Computed values

Crystal & Space group & Method & Result \\
\hline
Sr3Ge4Si2 & C2/m & r2SCAN & Sr 4d projected DOS at the Fermi level (states/eV per Sr atom) 0.30; Ge 4s projected DOS at the Fermi level (states/eV per Ge atom) 0.055; Ge 4p projected DOS at the Fermi level (states/eV per Ge atom) 0.25; Si 3p projected DOS at the Fermi level (states/eV per Si atom) 0.29 \\
AgCuAlF6 & P-31c & r2SCAN & NN Al–F separation 1.81 Å; NN Cu–F separation 2.03 Å; NN Ag–F separation 2.46 Å \\
SnIn$_2$YSe$_4$ & P2/m & r2SCAN+rVV10 & optical reflectivity R at 450 nm 41 %; optical reflectivity R at 550 nm 41 %; optical reflectivity R at 633 nm 37 %; optical reflectivity R at 650 nm 36 % \\
Y$_{15}$LuO$_{24}$ & C2 & r2SCAN & electron effective mass m* 0.57 m_0 \\
Sc$_2$Ba$_2$O$_5$ & Pbam & r2SCAN & shear modulus μ 53.6 GPa; Young's modulus 138 GPa; Poisson's coefficient ν 0.29; ρ$_{calc}$ 5.24 g/cc; B 108 GPa; universal anisotropy factor A$_U$ 0.65 \\
Pd4CuSn & C2/m & r2SCAN & resistivity–mean free path product along the worst axis 11.6 ×10⁻¹⁶ Ω m² \\
Na4PbGe2Se6 & C2 & r2SCAN+rVV10 & formation enthalpy -0.93 eV/atom \\
SnPd$_6$La$_2$B & R$\bar{3}$m & r2SCAN & number of 5s electrons per tin atom in filled states 1.3; centre of gravity of the occupied Sn 5s states with respect to the Fermi energy -8.00 eV; number of 5p electrons per tin atom in filled states 2.9; centre of gravity of the occupied Sn 5p states with respect to the Fermi energy -2.70 eV; number of 2p electrons per boron atom in filled states 2.5; centre of gravity of the occupied B 2p states with respect to the Fermi energy -4.50 eV \\